Computed values

Mg4Ni [I4/m] | r2SCAN+rVV10 | V/N 18.4 Å3/atom
HfTeO5 [C2/c] | HSE | calculated minimum direct band gap 4.21 eV | crystal density 7.37 g/cc | decomposition energy (negative if stable) -38 meV per atom
monoclinic Fe5Co4Ge [C2/m] | phonons alone in PBEsol, with the spins held in order, at 300 K | phonon-limited electron MFP at 300 K 25.1 nm | phonon-limited electrical resistivity at 300 K 7.36 μΩ·cm
NdMoO4Br [P-1] | r²SCAN | κ_lat along the a axis at 300 K from the phonon Boltzmann equation in r2SCAN 1.09 W/(m K) | lattice thermal conductivity along the b axis at 300 K (BTE, r2SCAN) 0.89 W/(m K) | c-axis phonon thermal conductivity κ_ph at T = 300 K (Boltzmann transport equation, r²SCAN meta-GGA) 1.21 W/(m K) | Λ at κ_cum/κ_L = 0.5 (r2SCAN phonon BTE, 300 K) 7.3 nm | directionally averaged lattice thermal conductivity κ_l at 300 K for a monoisotopic composition (Peierls–Boltzmann equation, r2SCAN) 1.13 W/(m K) | four-phonon contribution to the total scattering rate of heat-carrying phonons at 300 K (BTE, r2SCAN) 25.0 %